Task: estimate the PET-MAD-S 1.6 (machine-learned potential) result for CaZnF5 [C2/c].
Answer: formation energy -2.87 eV/atom